Q: What does r²SCAN+SOC give for CaPtGa2 (Cmcm)?
A: The density of states N(E) averaged over approximately EF ± 0.2 eV is 0.387 states/eV per atom.